Task: estimate the DFT-r2SCAN result for the (100) surface of SrRhO3 in Pnma.
Answer: specific surface energy 1.24 J/m²